First-principles data

When the band of the scissor of CH2 bonded to two C (one mode per cell) at the reacting site after the step O-H* + SiMe3(NC4H8) → O-SiMe2(NC4H8)* + CH4 on hydroxylated α-cristobalite SiO₂(101) (single silanols, 4.9 OH/nm²) (in-plane cell area of 1.6 nm²) is calculated with r2SCAN+rVV10 (remark: not checked against measurements; the product may have lower forms), the out-of-plane IR intensity per cell is 0.4 km/mol.

We ran DFT-PBEsol on the band of the bend of GeH bonded to B, Ge and two Si (2 modes per cell) at the reacting site after the step BH3(g) → BH2* + H* (at the two atoms of one dimer (bare Ge and bare Ge)) on clean, 2×1-reconstructed (001) face of silicon (in-plane cell area of 2.4 nm²) (remark: not checked against measurements; the product may have lower forms) and found that its out-of-plane IR intensity per cell is 0.5 km/mol.

We ran rev-vdW-DF2 on the band of the bend of OH bonded to two Zn (mixed with the bend of OH bonded to Ga; the higher in wavenumber of 2 such; one mode per cell) at the reacting site before the step O-SiH2(NEt2)* + H2O → O-SiH2(OH)* + HNEt2 (earlier: SiH2(NEt2)2 binds at O-H and loses NEt2 as HNEt2) on amorphous InGaZnO4 with 6.9 OH per nm² (1.2 nm² cell) (remark: not checked against measurements; one small patch, and a learned potential made the glass) and found that its out-of-plane IR intensity per cell is 1.0 km/mol.

We ran r2SCAN+rVV10 on the band of the symmetric C-H stretch of CH2 bonded to C and S (one mode per cell) at the reacting site after the step EtSH → SEt* + H* (EtSH dissociates at a bond to H) on clean Ru(0001) surface (in-plane cell area of 1.0 nm²) (remark: not checked against measurements; the product may have lower forms) and found that its out-of-plane IR intensity per cell is 0.7 km/mol.